Calculated properties

DFT-PBEsol gives SrSiF (R-3m) an isotropic aggregate V_S of 3.240 km s⁻¹ and a Θ_D (elastic) of 396.2 K.

DFT-PBEsol predicts that Fe2NiPd (P4/mmm) has an isotropic aggregate V_S of 3.164 km s⁻¹ and a Θ_D (elastic) of 459.2 K.

DFT-r2SCAN predicts that Cr2WCo5 (Cmmm) (remark: doubtful) has an isotropic aggregate V_S of 3.071 km s⁻¹ and a Θ_D (elastic) of 448.6 K.

MACE-MPA-0 (machine-learned potential) gives CrHfCN (P21/c) an isotropic aggregate V_S of 3.538 km s⁻¹ and a Θ_D (elastic) of 539.0 K.